Simulation summary

r²SCAN with the gap of VASP's r²SCAN, with independent particles gives nitratine (NaNO₃) (R3̄c) (gap: own, wavelength: 211, period: 109, width: 33, height: 164) an optical constant n of the film at a wavelength of 211 nm of 1.80 and a film extinction coefficient at 211 nm of 1.21.